Computed values

the gas-phase reaction Si(CH3)2(N(CH3)2)2 + cyclo[NHSiH2NHSiH2] → Si(CH3)2(N(CH3)2)(cyclo[NSiH2NHSiH2]) + HN(CH3)2, second reactant: a molecular model of a silazane ring of two Si; surface modeled: silicon nitride / ωB97M-V//ωB97X-D3(BJ) / Eckart κ(T) for the highest transition state at T = 100 °C: 1 / Eckart κ(T) for the highest transition state at T = 200 °C: 1 / Eckart κ(T) for the highest transition state at T = 300 °C: 1 / Eckart κ(T) for the highest transition state at T = 400 °C: 1
polar orthorhombic ZrO₂ with both Ge substitution (6.25% of cation sites) and uncompensated O-site vacancies (3.12% of O sites), σ = 0, one Zr₃₀Ge₂O₆₂ SQS supercell, coherent polarization reversal with polar/spacer layer exchange / DFT-LDA (remark: the same calculation in r2SCAN+rVV10 missed its lab check; real films switch at far lower fields) / intrinsic E_c from the steepest slope of the path (forward): 8.9 MV/cm / E_c,int from the path's maximum slope, backward direction: 3.8 MV/cm
α-quartz SiO2(10-10) with 7.6 vicinal silanols per nm², etch step (*O)3Si(OH) + HF(g) + NH3(g) → (*O)2SiF(OH) + *OH + NH3(g) (HF breaking the Si-O back bond, with NH3 as the proton's relay), 1.31 nm² cell / r²SCAN+rVV10 (remark: not checked against measurements; a better way to the gas may need less) / desorption energy of the gas-phase product: 0.55 eV
O interstitial in amorphous InGaZnO₄ (cooling rate 3 K/ps), at a site where it rests at charge 0 as a peroxide ion, with O bonded to Ga at 2.04 Å, Zn at 2.13 Å, In at 2.27 Å, and O bonded to In at 2.16 Å, In at 2.20 Å, Fermi level at the conduction band minimum, against ½O2 / DD-PBE0 (remark: a learned potential made the glass; not checked against measurements, and a related check on crystals missed; one site in one model) / defect formation energy, q = -2: -1.69 eV
splitting of Si(OH)F₂-OSiH₃ (model cluster for SiO₂) at its Si–O bond by the HF₂⁻ anion together with the NH₄⁺ cation in aqueous medium, 3 additional explicit water molecules, 1 M preassociated etchant, associative pathway / PBE0-D3(BJ)/SMD//B3LYP-D4 (remark: this method missed its lab check; in ωB97M-V/SMD it lies below a neighboring minimum, so is no barrier from that side) / TS3 Gibbs energy vs. free reactants (2 H transfers, 25 °C): 14.2 kJ/mol / ΔG_TS4 relative to the sum of the isolated reactants (H transfer, T = 25 °C): 13.0 kJ/mol
substitutional Br at the Co site 3.0 Å below the Co/Si-terminated CoSi(100) surface / rev-vdW-DF2 (remark: this method missed its lab check on pure metals; the clean slab may be magnetic; metastable, as a structure with a displaced host atom lies over 1 eV lower) / E_sub (Br from HBr(g) − ½ H₂(g), Co to FM bulk Co): 5.86 eV
Si, Cl interstitial defect (Clᵢ), total spin moment of 0 μB in the +1 charge state and 1 μB in the 0 charge state / r²SCAN (remark: depends on the cell's size; such values missed their lab check) / 0 K emission peak width (FWHM) for capture of a VBM hole by the 0 charge state: 0.07 eV
amorphous In-Ga-Zn-O (In:Ga:Zn = 1:3:2), Ga atom (neighbours O at 1.78, 1.84, 1.84 and 1.95 Å; nearest metal Zn at 2.95 Å; 4.88 Å from the defect) at an O vacancy (charge +1; the missing O was bonded to 1 In and 2 Ga; nearest metals Ga at 1.8 Å, Ga at 1.9 Å, In at 2.7 Å, Zn at 3.4 Å and In at 3.5 Å) / r²SCAN (remark: not checked against measurements; a learned potential made the glass; this method's Ga and In couplings were 30 to 70% too small in two measured radicals; the isotropic part lacks core polarization; this form is never the stable one in HSE06) / isotropic ⁶⁹Ga hyperfine interaction A_iso: 24.8 MHz / principal value of A(⁶⁹Ga) with the smallest magnitude: 21.6 MHz / principal ⁶⁹Ga hyperfine coupling constant of intermediate magnitude: 22.3 MHz / principal ⁶⁹Ga hyperfine coupling constant of largest magnitude: 30.4 MHz
monoclinic HfO₂, substitutional Se impurity at the O site (Se_O), oxygen site having 4 hafnium neighbours, mean distance 2.20 Å, excess of spin-up over spin-down worth 0 μB at charge +6 and 1 μB at charge +5, charge +6 relaxed to a metastable form / r²SCAN (remark: it has rearranged away from the named sites; one charge is never the lowest (negative U); an unsure charge correction; one charge would lose its carrier to a band; the host also self-traps holes; such energies were too low in their lab check) / Franck-Condon photoionization energy for hole release from charge +6: 2.65 eV
GaN (No. 186), Zn solute atom at an Ga lattice site near the I1 SF on (0001), net charge -1 e / r²SCAN / Q_Bader(Zn), site nearest the fault plane: 1.12 e / d_min(Zn–X) at the site nearest the fault plane, X = any neighboring atom: 2.018 Å / Bader charge on Zn in the bulk-like region far from the fault: 1.12 e / nearest-neighbor distance of Zn far from the fault: 2.019 Å
Al_Ti defect 1.8 Å beneath the Si-terminated (111) surface of C54-TiSi₂, axes chosen so that a < b < c / RPBE on rescaled rev-vdW-DF2 geometries (remark: the same calculation in rev-vdW-DF2 missed its lab check on pure metals; the clean surface is partly reconstructed) / energy to replace one titanium atom with aluminum using the elemental solids as reservoirs: 2.43 eV / energy change on moving the impurity to this site from an equivalent site 4.7 Å below the surface: -0.42 eV
thermal ALD of Ru on Ru(0001) from Ru(CH2CHCHCH2)(PhEt), then O2, then CH3OH, doses: 10 Pa for 2 s then 100 Pa for 10 s then 100 Pa for 10 s, with 5 s purges, PhEt: ethylbenzene / a mean-field microkinetic model on optB88-vdW//rev-vdW-DF2 (worse than guessing on published processes) (remark: this model missed its lab check; the precursor already loosens a ligand as it lands; the model has no sink for the precursor's carbon, so any that stays limits growth; no growth of Ru, with solid RuO2 favoured; that may be false, as this functional puts deposition too far uphill) / net per-cycle Ru growth at 100 °C: 0.00 atoms/nm²
the reaction Ir(C2H4)2(Cp)* → Ir(C2H4)2* + (Cp)* on Ir(211) / RPBE//rev-vdW-DF2 (remark: this method puts whole depositions too far uphill) / reaction energy at infinite separation of the adsorbed species: -2.45 eV
polar orthorhombic (Pca21) ZrO2 with Ba on 3.12% of the cation sites and compensating vacancies on 1.56% of the O sites, (001) film at 0% biaxial strain, one quasi-random Zr31BaO63 cell, uniform polarization reversal with oxygen crossing the cation planes, through Pbcm / r²SCAN+rVV10 / volume per cation at the transition state: 33.52 Å³ / computed bandgap energy (at the transition state): 3.85 eV
Σ65 (970)[001] symmetric tilt grain boundary in bcc W / PBEsol + SOC + Landauer transport (remark: the same calculation in r2SCAN missed its lab check) / specific resistance: 1.03 fΩ m² / 1 − T̄ (T̄ = mean electron transmission probability): 44.0 % / G/A (Landauer): 0.4274 ×10¹⁵ S/m²
P6_3mc ZnO with a substitutional Nb_Zn concentration of 8.8×10²⁰ cm⁻³ (2.08% of Zn sites), periodic array of neutral dopants, at the undoped r2SCAN lattice, site symmetry m, no spin-orbit coupling / LAK on r²SCAN geometries (remark: not checked against measurements; another form is close in energy, and other methods may prefer it) / mean energy of the second-lowest majority-spin Nb d level in the conduction band (above the valence band edge): 2.90 eV / bottom of the second-lowest majority-spin Nb d level in the conduction band (above the valence band edge): 2.83 eV / top of the second-lowest majority-spin Nb d level in the conduction band (above the valence band edge): 2.91 eV / filling of the second-lowest majority-spin Nb d level in the conduction band: 20 % / share on Nb of the second-lowest majority-spin Nb d level in the conduction band: 75 %
H-covered Si₀.₂₅Ge₀.₇₅(001)-2×1, reaction H* + H* → H2(g) (recombinative desorption) at neighbouring atoms of two dimers in one row (Si-H and Si-H), A = 2.51 nm² per surface cell / HSE06-D3(BJ)//r²SCAN+rVV10 (remark: r2SCAN+rVV10 missed its lab check on barriers; one random arrangement of the alloy) / activation energy: 2.36 eV / E_b,rev referenced to the adsorbed products: 0.08 eV / overall energy barrier including desorption (largest rise from any state to a later one): 2.36 eV
InP, H interstitial defect (Hᵢ), net charge +1 e / GGA-PBEsol (remark: rough, as an atom is too loosely held to be harmonic) / spring constant for stretching between hydrogen and the closest phosphorus atom: 17.0 eV/Å² / spring constant for stretching between hydrogen and the closest indium atom: 0.8 eV/Å² / radial force constant k_r between H and each of the 2nd to 4th closest neighbouring In atoms: 0.1 eV/Å²
α-Al₂O₃, substitutional W impurity at the Al site (W_Al), net charge +3 e / r²SCAN / W-O bond length (3 nearest O atoms): 1.84 Å / k_stretch(W–O) for the 3 nearest O atoms: 22.2 eV/Å² / W–O distance (4th to 6th nearest O atoms): 1.97 Å / W–O stretching force constant for the 4th to 6th nearest O atoms: 9.9 eV/Å²
4H-SiC (No. 186), B–O complex (B_C–Oᵢ), 4H polytype, charge 0, spin 1/2, on the hexagonal site of C, about Cs symmetry, nucleus: C with 4 Si at 1.86 to 1.90 Å, 3.0 Å from the atom with the most spin, mean of 2 alike / PBEsol on HSE06 geometries (remark: this charge is never the stable one) / A_iso(¹³C): 16.3 MHz / axial component b of the carbon-13 hyperfine tensor (A∥ = a + 2b): 3.66 MHz / Voronoi spin population of the atom: 0.036 electrons
monoclinic Ga₂O₃, Ti–O complex (Ti_Ga–Oᵢ), most stable configuration of each charge state / r²SCAN (remark: not checked against measurements) / algebraically smallest eigenvalue of P_ij, the elastic dipole tensor, in the -1 charge state with E_F at the valence-band edge (positive if the crystal expands): 10.1 eV / middle of the three eigenvalues of the elastic dipole P, charge state q = -1, Fermi level pinned at the VBM, P > 0 for expansion: 16.9 eV / P_1 in the -1 charge state for E_F = E_v (elastic dipole principal values ordered P_1 ≥ P_2 ≥ P_3, positive for dilatation of the crystal): 16.9 eV
O vacancy occupied by a single H atom in amorphous In-Ga-Zn-O (In:Ga:Zn = 3:1:2), +1 charge state, H–In bond length 1.79 Å, shortest H···O distance 2.85 Å / r²SCAN (remark: a learned potential made the glass; this method's wavenumbers just missed their lab check) / highest harmonic vibrational frequency of H: 1508 cm⁻¹ / Bader charge of the hydrogen atom: -0.43 e
the reaction (CH3)3CN* → CH3C(CH3)CH3* + N* on Si-terminated tetragonal WSi2(112) / RPBE//rev-vdW-DF2 (remark: not checked against measurements) / reaction energy at infinite separation of the adsorbed species: -0.87 eV
gas-phase reaction BiCl2(NEt2) → BiCl2 + NEt2 / a collision-limit estimate on ωB97M-V//PBE0-D3(BJ) (remark: not checked against measurements) / log10 of the upper limit to the high-pressure-limit rate constant (s⁻¹) at 200 °C: -0.3 / log10 of the upper limit to the high-pressure-limit rate constant (s⁻¹) at 300 °C: 3.2 / log10 of the upper limit to the high-pressure-limit rate constant (s⁻¹) at 400 °C: 5.6
bare (110) surface of rutile SnO₂, top Sn atom (originally bonded to 5 O) carrying 1 acac (the surface has 1 H on its O atoms), surface area of 1.29 nm² per cell / r²SCAN+rVV10 (remark: sensitive to the slab's thickness) / Bader charge q of the tin atom: 2.62 e / total net charge on the ligands (Bader): -0.65 e / outward displacement of the Sn atom: 0.13 Å / shortest Sn–surface bond length: 2.04 Å / number of unbroken bonds between the Sn atom and the surface: 5
ZrAl (No. 63), off-center Cl on the Al site / PBEsol + defect scattering theory (remark: not checked against measurements) / orientationally averaged specific residual resistivity (dilute limit): 28.4 μΩ cm per at.%
β-Si₃N₄(0001) surface terminated with 6.0 NH₂ and 6.0 NH per nm², band of the antisymmetric Si-N stretch of NH bonded to two Si (one mode per cell) at the reacting site after the step N-H* + SiMe2(NMe2)2 → N-SiMe2(NMe2)* + HNMe2, in-plane cell area of 1.5 nm² / GGA-PBEsol (remark: the product may have lower forms) / d_avg of the bonds involved in the stretching mode: 1.727 Å
Pt in place of one Si atom in the top plane of the Si-terminated MnP-type RhSi(011) surface, axes chosen so that b < a < c / RPBE on rescaled rev-vdW-DF2 geometries (remark: the same calculation in rev-vdW-DF2 missed its lab check on pure metals) / energy to replace one silicon atom with platinum using the elemental solids as reservoirs: 1.79 eV / energy change on moving the impurity to this site from an equivalent site 4.2 Å below the surface: -1.11 eV
reaction Co(CO)* → Co* + CO* on Si-terminated CoSi2(111) precovered with 8.1 O per nm², in-plane cell area 1.12 nm² / rev-vdW-DF2 (remark: this method puts whole depositions too far uphill; the surface itself rearranges; the layer rearranges into a lower form than its reference; an adsorbed state may be short-lived; the layer has a lower arrangement that the search missed; the search may have missed a lower arrangement of the layer; may include a further rebuilding of the surface) / reaction energy at infinite separation of the adsorbed species: -0.14 eV
gas-phase ion-pair formation e⁻ + SiF3(OiPr) → SiF3⁻ + OiPr⁺ (rearranged) + e⁻ / ωB97M-V//ωB97X-D3(BJ) (remark: not checked against measurements) / thermochemical threshold at 0 K: 8.51 eV
Li-P co-doped wurtzite GaN with 4.17% Li and 4.17% P on the cation sites, fully relaxed, single Ga₄₄Li₂P₂N₄₈ SQS / GGA-PBEsol (remark: the same calculation in HSE06 missed its lab check) / computed bandgap energy (counting any defect levels): 1.60 eV
amorphous InGaO_x (In/Ga = 1/1), O atom (bonded to 1 In and 2 Ga at 1.82 to 2.19 Å), quenched sample no. 2, free of defects / LAK on r²SCAN geometries (remark: such values missed their lab check; a learned potential made the glass) / ¹⁷O quadrupolar coupling constant C_Q: 4.61 MHz